Calculated properties

r2SCAN+rVV10 predicts that an unsupported (-101) nanosheet comprising 8 cationic layers of m-Hf0.5Zr0.5O2 (P21/c) (1 HF adsorbed on each side of the slab per 35 Å² cell, alternating Hf and Zr cation planes) (remark: not checked against measurements) has an average Bader charge on the cations of cation plane 1, counting inwards from the surface (mean of the two sides) of 2.66 e, an average Bader charge on the cations of cation plane 2, counting inwards from the surface (mean of the two sides) of 2.67 e, an average Bader charge on the cations of cation plane 3, counting inwards from the surface (mean of the two sides) of 2.66 e and an average Bader charge on the cations of cation plane 4, counting inwards from the surface (mean of the two sides) of 2.66 e.